DFT results

Compound, Space group, System, Functional, Vacuum work function [eV]
tetragonal AgAu2Mg2, P4/mbm, "(1 0 0) facet, 11.2 Å film", DFT-PBEsol, 3.97